DFT results

[ωB97M-V//ωB97X-D3(BJ)] electron-impact ion-pair formation from gas-phase TiH2F2 giving TiHF2⁺ and H⁻ (remark: not checked against measurements): thermodynamic threshold (T = 0 K) = 10.61 eV
[HSE06 on r2SCAN geometries] reduced-density amorphous InGaZnO4 (ρ = 5.53 g cm⁻³), O atom (bonded to 1 In and 2 Ga; 3.18 Å from the defect) at interstitial H (charge +1; as a hydroxyl; nearest metals Zn at 2.3 Å, Ga at 2.5 Å, In at 2.6 Å, Zn at 2.8 Å and In at 2.9 Å) (remark: such values missed their lab check; a learned potential made the glass): ¹⁷O quadrupolar coupling constant C_Q = 5.89 MHz